First-principles data

| compound | system | theory | initial Bader charge of the Mo recoil atom [e] | average QTAIM charge of the S atoms directly bonded to it before the impulse [e] |
|---|---|---|---|---|
| F-dosed single-layer MoS₂, 5.7 F per nm² | recoil ejection of MoF6S2 from the surface, MoF₆S₂ recoiling as a unit along the outward normal, bound to the surface by 1 Mo–S bond, its Mo initially 2.59 Å below the uppermost atom, 1.40 nm² supercell at 0 K | r2SCAN | 2.43 | -0.53 |